With r2SCAN+U, we obtain for Sr3Pb2Mn5O15 (R-3) a calculated E_gap of 1.86 eV. Calculations on BaGd₂PdO₅ (P4/mbm, no. 127) with DFT-PBE yield a calculated E_gap of 2.09 eV. Calculations on RaBaPo₂ (P-3m1, no. 164) with DFT-HSE06 yield a calculated E_gap of 2.18 eV. Calculations on MoNiSi (Cmcm, no. 63) with DFT-HSE06 yield a calculated E_gap of 0.00 eV. With DFT-r2SCAN, we obtain for Mn6Fe3Ga (I41md) a calculated E_gap of 0.00 eV. With DFT-HSE06, we obtain for RbNi3O6 (C2/m) a calculated E_gap of 2.25 eV. With DFT-PBE, we obtain for CrN (P63/mmc) a calculated E_gap of 0.00 eV. With G0W0 with spin-orbit coupling, we obtain for inverse spinel Cd₂SnO₄ (Imma, no. 74) a calculated E_gap of 2.04 eV.